DFT results

Formula & System & Functional & Remark & Result \\
\hline
C$_2$H$_2$* on CHC-precovered Rh(111), 3.0 CHC nm⁻² & surface cell area 1.01 nm² & r2SCAN+rVV10//rev-vdW-DF2 & the same calculation in rev-vdW-DF2 missed its lab check on clean surfaces; the slab's lower magnetic state isn't used & adsorption energy E$_{ads}$ (negative = bound) -2.95 eV; adsorption energy difference from the bare surface (positive if weaker) 0.20 eV \\
atomic Br adsorbed on Al-terminated Al3Ti(110) & - & rev-vdW-DF2 & this method missed its lab check & adsorption energy E$_{ads}$ (negative = bound) -3.22 eV; energy of formation from HBr(g) and H$_2$(g) -1.54 eV \\
RuCp2 adsorbed on bare amorphous InGaZnO4 & not dissociated, surface concentration 0.86E14 cm-2 & HSE06-D3//r2SCAN+rVV10 & not checked against measurements; one small patch, and a learned potential made the glass; a bond of the surface opens & adsorption energy (negative if bound) -1.77 eV \\
W(NtBu)2(NMe2)2 adsorbed on bare Ru(0001) & coverage 0.63 per nm², intact & r2SCAN+rVV10 & this method missed its lab check; partly dissociated, with a bond stretched by over 18%; at best metastable, as a reacted form is lower in r2SCAN+rVV10 & adsorption energy (negative if bound) -4.06 eV \\
MoO$_2$Cl$_2$ adsorption complex on Si$_{0.5}$Ge$_{0.5}$(100)-(2x1) at an hydrogen coverage of one atom per dimer atom & not dissociated, surface concentration 0.82E14 cm-2 & RPBE-D3//r2SCAN+rVV10 & not checked against measurements; one random arrangement of the alloy; at best metastable, as a reacted form is lower in r2SCAN+rVV10 & adsorption energy (negative if bound) -0.47 eV \\
SiBr3N(CH3)2 adsorbed on Si-terminated C49-TiSi2(021) (axes a < c < b) & - & RPBE//rev-vdW-DF2 & the same calculation in rev-vdW-DF2 missed its lab check & adsorption energy E$_{ads}$ (negative = bound) 0.35 eV; formation energy relative to CH$_4$(g), NH$_3$(g), SiH$_4$(g), HBr(g) and H$_2$(g) 0.27 eV \\
AlH$_2$(CH$_3$)/CoAl(110) with mixed Al/Co termination & - & r2SCAN+rVV10//rev-vdW-DF2 & the same calculation in rev-vdW-DF2 missed its lab check; the slab's lower magnetic state isn't used & adsorption energy E$_{ads}$ (negative = bound) -4.22 eV; formation energy (reference species: Al(s), CH$_4$(g), H$_2$(g)) -2.47 eV \\
atomic Cl adsorbed on fluorinated monoclinic ZrO2(-111), with 18.0 F per nm² & coverage 0.75 per nm² & HSE06-D3//r2SCAN+rVV10 & not checked against measurements; the surface is metastable, as it has a lower form & adsorption energy (negative if bound) -0.35 eV; ΔE$_{ads}$ relative to ½ Cl$_2$(g) 0.96 eV \\